Computed values

Calculations on Sc$_2$RhGa$_8$ in P4/mmm, no. 123 with r2SCAN+D3(BJ)-ATM yield a density of states within about 0.4 eV of the Fermi level of 0.300 states/eV per atom.
Calculations on neutral V$_{\mathrm{S}}$ (site 1 of 4) in In$_5$S$_7$ in C2/m, no. 12 (36-atom simulation cell) with HSE06 yield a density of states within about 0.4 eV of the Fermi level of 0.132 states/eV per atom.
With PET-MAD-S 1.6 (machine-learned potential), we obtain for La$_2$Os$_4$Ga$_3$CuC$_2$ in I4mm, no. 107 an energy of formation of -0.3 eV/atom.
Calculations on neutral V$_{\mathrm{Li}}$ (next to 3 As, 1 Li and 2 Na) in Cs$_2$NaLi$_3$As$_2$ in Pm, no. 6 (32-site supercell, all Δμ = 0 relative to the elemental phases) with vdW-DF3-opt1 yield a defect formation energy of 1.1 eV.